Simulation summary

Task: estimate the GGA-PBEsol result for a WNi$_{2}$(110) slab [Immm, no. 71] (10.6 Å thick layer).
Answer: density of states N(E) averaged over approximately E$_{F}$ ± 0.2 eV 0.727 states/eV per atom

Task: estimate the vdW-DF result for the (100) surface of Ti2W2CN [I-4m2] (6.3 Å film).
Answer: density of states N(E) averaged over approximately E$_{F}$ ± 0.2 eV 0.696 states/eV per atom

Task: estimate the GGA-PBEsol result for a CoCuAl(100) slab [P2$_{1}$/m, no. 11] (11.5 Å thick layer).
Answer: density of states N(E) averaged over approximately E$_{F}$ ± 0.2 eV 0.857 states/eV per atom, spin polarization around the Fermi energy -53.41 % and maximum local spin moment 1.375 μ_B

Task: estimate the r²SCAN result for Mn2FePd3Ni6 [Amm2].
Answer: cell parameter a 3.601 Å, unit cell dimension b 5.241 Å and lattice parameter c 15.70 Å

Q: What does PBEsol+D3(BJ) give for the neutral F interstitial in RbBeCl$_{3}$ [Cmc2$_{1}$, no. 36] (cell size N$_{atoms}$ = 30)?
A: The net spin magnetic moment per cell is 0.999 μ_B and the maximum local spin moment is 0.227 μ_B.

Q: What does r²SCAN give for SrLa5In6 [Immm]?
A: The density of states N(E) averaged over approximately E$_{F}$ ± 0.4 eV is 0.650 states/eV per atom.

Q: What does GGA-PBEsol give for an AgCuNiSn(010) slab [P2$_{1}$/m, no. 11] (8.6 Å thick layer)?
A: The workfunction is 4.65 eV.

Task: estimate the HSE result for Au substituting for Ni in CaNiGa$_{4}$ [Pmma, no. 51] (site fraction 1/4).
Answer: density of states N(E) averaged over approximately E$_{F}$ ± 0.4 eV 0.281 states/eV per atom

Q: What does HSE give for neutral antisite In on the As sublattice (site 3 of 5) in In$_{4}$Ga$_{4}$P$_{3}$As$_{5}$ [P3m1, no. 156] (cell size N$_{atoms}$ = 48) (remark: doubtful: the moment doesn't fit the electron count, so bands are partly filled on this k-mesh)?
A: The calculated occupied-unoccupied gap is 0.000 eV, the net spin magnetic moment per cell is 1 μ_B and the maximum local spin moment is 0.160 μ_B.

Q: What does DFT-LDA give for a CrGa$_{2}$Sb$_{2}$(010) slab [Ibam, no. 72] (5.8 Å thick layer) (remark: doubtful: it includes the strain energy of another functional's geometry)?
A: The γ$_{surf}$ is 0.47 J m-2.

Task: estimate the r²SCAN result for the (001) surface of IrGe4 [Ccce] (5.7 Å film).
Answer: γ$_{surf}$ 0.93 J m-2

Q: What does GGA-PBEsol give for Cs$_{2}$SeCl$_{6}$ [Fm-3m, no. 225]?
A: The calculated minimum direct band gap is 2.795 eV.